Simulation summary

GGA-PBEsol gives a two-dimensional (2D) nanosheet of ordered WS1.5Se0.5 (strained +1.5% along both in-plane axes) an average nearest-neighbor distance ⟨dNN⟩ of 2.427 Å, a separation of the outermost nuclei along the surface normal of 3.256 Å, a minimum first-shell distance around W of 2.401 Å and a largest W–ligand distance in the first coordination shell of 2.533 Å.
GGA-PBEsol gives AgBiCr2O8 in #82 (+3.6% [100]/[001] shear strain) an average nearest-neighbor distance ⟨dNN⟩ of 1.782 Å, a minimum first-shell distance around Ag of 2.380 Å and a largest Ag–ligand distance in the first coordination shell of 2.541 Å.
GGA-PBEsol predicts that a two-dimensional (2D) nanosheet of GeTe has an average nearest-neighbor distance ⟨dNN⟩ of 2.701 Å, a separation of the outermost nuclei along the surface normal of 3.036 Å, a lattice constant a of 4.176 Å, a b of 4.245 Å and an avg. NN distance at the Te site (3 neighbors) of 2.808 Å.
GGA-PBE gives MoCrSe6 in Fm-3m (on the lattice of MoCrS6) an average nearest-neighbor distance ⟨dNN⟩ of 2.259 Å and an avg. NN distance at the Se site (2 neighbors) of 2.295 Å.
GGA-PBEsol predicts that wurtzite SiC (uniaxial ε_[11-20] = -1.5%, ε⊥ = 0) has an average nearest-neighbor distance ⟨dNN⟩ of 1.871 Å, a minimum first-shell distance around C of 1.871 Å and a largest C–ligand distance in the first coordination shell of 1.893 Å.
GGA-PBEsol gives TiNbSi4 in #38 (uniaxial ε_[001] = +3%, ε⊥ = 0) an average nearest-neighbor distance ⟨dNN⟩ of 2.510 Å, a minimum first-shell distance around Ti of 2.579 Å and a largest Ti–ligand distance in the first coordination shell of 2.834 Å.
LDA predicts that TaMoCo4Ni2 in #38 ((010) plane strained biaxially by +1.6%, remaining dimensions unchanged) has an average nearest-neighbor distance ⟨dNN⟩ of 2.456 Å, a minimum first-shell distance around Ni of 2.427 Å and a largest Ni–ligand distance in the first coordination shell of 2.644 Å.
r2SCAN+D3(BJ) predicts that ZrBr4 in #13 (lattice fixed to that of ZrCl4) has an average nearest-neighbor distance ⟨dNN⟩ of 2.523 Å and an average distance from the Br site to its first coordination shell of 2.618 Å.
GGA-PBEsol predicts that HfZr3O8 in I-42m (+2% uniaxial strain along [110], other dimensions held) has an average nearest-neighbor distance ⟨dNN⟩ of 2.077 Å, a minimum first-shell distance around O of 2.068 Å and a largest O–ligand distance in the first coordination shell of 2.092 Å.
GGA-PBEsol gives MgPbSSe in #156 (lattice fixed to that of MgCdSSe) an average nearest-neighbor distance ⟨dNN⟩ of 2.438 Å and an avg. NN distance at the Pb site (4 neighbors) of 2.696 Å.
r²SCAN predicts that HfVN2 in #166 (lattice fixed to that of TiVN2) has an average nearest-neighbor distance ⟨dNN⟩ of 2.066 Å and an avg. NN distance at the Hf site (6 neighbors) of 2.129 Å.
GGA-PBEsol gives In2NP in Pmc21 (+2% uniaxial strain along [100], other dimensions held) an average nearest-neighbor distance ⟨dNN⟩ of 2.280 Å, a minimum first-shell distance around In of 2.181 Å and a largest In–ligand distance in the first coordination shell of 2.243 Å.
PBE+D3(BJ) predicts that Sn3ZrSe8 in #164 (lattice fixed to that of Sn3GeSe8) has an average nearest-neighbor distance ⟨dNN⟩ of 2.709 Å and an avg. NN distance at the Zr site (6 neighbors) of 2.695 Å.
GGA-PBE gives InAlPSb in #156 ((10-10) plane strained biaxially by +2%, remaining dimensions unchanged) an average nearest-neighbor distance ⟨dNN⟩ of 2.614 Å, a minimum first-shell distance around P of 2.548 Å and a largest P–ligand distance in the first coordination shell of 2.624 Å.
r²SCAN gives 4H hexagonal Ag (+4.5% [0001]/[11-20] shear strain) an average nearest-neighbor distance ⟨dNN⟩ of 2.856 Å, a minimum first-shell distance around Ag of 2.856 Å and a largest Ag–ligand distance in the first coordination shell of 2.962 Å.
GGA-PBE gives beta-MnB (uniaxial ε_[100] = +2%, ε⊥ = 0) an average nearest-neighbor distance ⟨dNN⟩ of 1.990 Å, a minimum first-shell distance around Mn of 2.177 Å and a largest Mn–ligand distance in the first coordination shell of 2.231 Å.
GGA-PBEsol gives a sheet of VOCl (+2.4% biaxial strain in its plane) an average nearest-neighbor distance ⟨dNN⟩ of 2.109 Å, a separation of the outermost nuclei along the surface normal of 4.839 Å, a minimum first-shell distance around Cl of 2.355 Å and a largest Cl–ligand distance in the first coordination shell of 2.355 Å.
GGA-PBE gives L12 Ni3Pt in #221 ((001) plane strained biaxially by +2.25%, remaining dimensions unchanged) an average nearest-neighbor distance ⟨dNN⟩ of 2.613 Å, a minimum first-shell distance around Ni of 2.613 Å and a largest Ni–ligand distance in the first coordination shell of 2.642 Å.
GGA-PBEsol predicts that a two-dimensional (2D) nanosheet of SiP (lattice fixed to that of GeP) has an average nearest-neighbor distance ⟨dNN⟩ of 2.294 Å, a separation of the outermost nuclei along the surface normal of 4.593 Å and an avg. NN distance at the Si site (4 neighbors) of 2.318 Å.
r²SCAN gives ZrTa2C3 in #164 ((0001) plane strained biaxially by +3.6%, remaining dimensions unchanged) an average nearest-neighbor distance ⟨dNN⟩ of 2.314 Å, a minimum first-shell distance around Zr of 2.369 Å and a largest Zr–ligand distance in the first coordination shell of 2.389 Å.
GGA-PBEsol gives wüstite (FeO) ((111) plane strained biaxially by +2.4%, remaining dimensions unchanged) an average nearest-neighbor distance ⟨dNN⟩ of 2.155 Å, a minimum first-shell distance around Fe of 2.155 Å and a largest Fe–ligand distance in the first coordination shell of 2.155 Å.
PBE+D3(BJ) predicts that SnSSe in #164 ((0001) plane strained biaxially by -2.4%, remaining dimensions unchanged) has an average nearest-neighbor distance ⟨dNN⟩ of 2.615 Å, a minimum first-shell distance around Se of 2.678 Å and a largest Se–ligand distance in the first coordination shell of 2.678 Å.
GGA-PBE gives a two-dimensional (2D) nanosheet of V2ZrTiS8 an average nearest-neighbor distance ⟨dNN⟩ of 2.407 Å, a separation of the outermost nuclei along the surface normal of 2.983 Å, a lattice constant a of 3.401 Å, a b of 11.77 Å and an avg. NN distance at the V site (6 neighbors) of 2.401 Å.
GGA-PBE predicts that BaCaTi2O6 in P4mm (on the lattice of BaSrTi2O6) has an average nearest-neighbor distance ⟨dNN⟩ of 2.046 Å and an avg. NN distance at the Ca site (12 neighbors) of 2.858 Å.
GGA-PBEsol predicts that NaInI2O6 in #7 ((001) plane strained biaxially by +1.5%, remaining dimensions unchanged) has an average nearest-neighbor distance ⟨dNN⟩ of 1.925 Å, a minimum first-shell distance around In of 1.941 Å and a largest In–ligand distance in the first coordination shell of 2.207 Å.
GGA-PBE gives rock-salt ZrN in Fm-3m (remark: doubtful) an average nearest-neighbor distance ⟨dNN⟩ of 2.292 Å and an avg. NN distance at the Zr site (6 neighbors) of 2.292 Å.
GGA-PBE gives In4Ga3PAs6 in #160 (uniaxial ε_[0001] = -1.5%, ε⊥ = 0) an average nearest-neighbor distance ⟨dNN⟩ of 2.532 Å, a minimum first-shell distance around In of 2.555 Å and a largest In–ligand distance in the first coordination shell of 2.652 Å.
GGA-PBEsol predicts that GeO2 in #20 ((001) plane strained biaxially by +2%, remaining dimensions unchanged) has an average nearest-neighbor distance ⟨dNN⟩ of 1.740 Å, a minimum first-shell distance around O of 1.727 Å and a largest O–ligand distance in the first coordination shell of 1.756 Å.
GGA-PBEsol gives nitratine (NaNO3) in R-3c (+2.25% shear strain between [0001] and [11-20]) an average nearest-neighbor distance ⟨dNN⟩ of 1.483 Å, a minimum first-shell distance around Na of 2.380 Å and a largest Na–ligand distance in the first coordination shell of 2.426 Å.
LDA predicts that PdSi in Cmmm (on the lattice of TiSi) has an average nearest-neighbor distance ⟨dNN⟩ of 2.598 Å and an avg. NN distance at the Pd site (12 neighbors) of 2.701 Å.
GGA-PBE predicts that Al3As2Bi in P3m1 (on the lattice of Al3As2Sb) has an average nearest-neighbor distance ⟨dNN⟩ of 2.504 Å and an avg. NN distance at the Bi site (4 neighbors) of 2.667 Å.
r²SCAN predicts that RbBr in Fm-3m (on the lattice of KBr) has an average nearest-neighbor distance ⟨dNN⟩ of 3.304 Å and an avg. NN distance at the Rb site (6 neighbors) of 3.304 Å.